With PBEsol, we obtain for CHf3N3Zr in P4/mmm, #123 a bulk modulus of 270 GPa.
With r2SCAN, we obtain for vanadium rhenium antimonide (VReSb4) in Cm, #8 a density of 9.585 g/cm³, a mean distance to the nearest neighbour of 2.751 Å, a lattice constant a of 9.975 Å, a lattice constant b of 3.594 Å, a lattice constant c of 8.108 Å and a β of the conventional cell of 120.3 °.
With LDA, we obtain for In4P3Sb in P3m1, #156 a formation energy of -0.13 eV per atom.
With MS-B86bl, we obtain for AuCu4In2Sn in Pmm2 a density of states within about 0.4 eV of the Fermi level of 0.370 states/eV per atom.
With MACE-MPA-0+D3(BJ) (machine-learned potential), we obtain for Ti2Sn3S10 in P-3m1 a formation energy of -0.85 eV per atom.
Calculations on Mn4Pd4Ge in I4/mmm with HSE06 (remark: not the ground state) yield a formation energy of -0.47 eV per atom.
With PET-OMat-S (machine-learned potential), we obtain for intermetallic BaPtGa2 in R-3m, #166 an elastic constant C44 of 21.13 GPa, a Poisson's ratio (Hill average) of 0.341, a longitudinal speed of sound in a polycrystal of 3.233 km/s, a transverse speed of sound in a polycrystal of 1.588 km/s and an elastic Debye temperature of 182.1 K.
With HISS, we obtain for CoPSe in Pmn21 (remark: doubtful) a calculated band gap of 1.12 eV.
With r2SCAN, we obtain for intermetallic Ru2Ni3Ag in P4/mmm, #123 a formation energy of 0.22 eV per atom.
With HSE06, we obtain for BaPtZn2Si in I4mm a bulk modulus of 72 GPa.
Calculations on CoAlO3 in R-3 with r2SCAN yield a formation energy of -2.28 eV per atom.
With HSE06, we obtain for niobium diphosphide (NbP2) in P6/mmm, #191 a density of states within about 0.2 eV of the Fermi level of 0.532 states/eV per atom and a mean Fermi velocity of 7.452 10⁵ m/s.